DFT results

| compound | space group | case | method | remark | result | expt. |
|---|---|---|---|---|---|---|
| Lu2Hf3N6 | C2/m | - | DFT (PBEsol) | - | formation energy -1.79 eV atom⁻¹ | - |
| CaLuAl3O7 | P-1 | - | hybrid DFT (HSE06) | - | computed minimum direct band gap 5.81 eV; mass density 3.95 g/cc; energy relative to competing phases 61 meV/atom | - |
| Nb3Se2 | I4/mmm | - | rev-vdW-DF2 | - | atomic volume 19.5 Å³/atom | - |
| Ga2Al4O9 | P-3c1 | - | DFT (r2SCAN) | - | self-trapped hole (STH) binding energy 0.81 eV; self-trapped hole (STH) level above Ev 2.27 eV | - |
| Ag16Cu7Rh(PO4)8 | P1 | - | DFT (r2SCAN) | - | mass density 6.14 g/cc; energy relative to competing phases 97 meV/atom; energy of cohesion 4.29 eV atom⁻¹ | - |
| CuAl2O4 | I41/amd | (001) surface | r2SCAN+U+rVV10 | may be polar | surface energy σ 1.71 J/m² | - |
| LiSb3O8 | P2_1/c | - | hybrid DFT (HSE06) | - | computed energy gap 3.15 eV | - |
| SiO2 (silica) | I-42d | (100) facet | DFT (r2SCAN) | may be polar | surface energy σ 3.25 J/m² | SiO2 (phase not stated): mean surface energy 0.307 J/m² (silica) |
| Li6InN3 | P-1 | - | hybrid DFT (HSE06) | - | computed minimum direct band gap 2.46 eV | - |
| Ag2CdSnSeS3 | Cm | (001) facet | r2SCAN+rVV10 | - | surface energy σ 0.38 J/m² | - |
| ZrCu4Ag | F-43m | - | DFT (r2SCAN) | - | atomic volume 13.9 Å³/atom | - |
| RbHfZr4O2N4 | P-6m2 | - | DFT (r2SCAN) | - | formation energy -2.14 eV atom⁻¹ | - |